Computed values

PET-MAD-S 1.6 (machine-learned potential) gives Hf2ZrNb2N5 (hafnium zirconium niobium nitride) (I4mm, no. 107) a mean atomic volume of 11 Å³ per atom.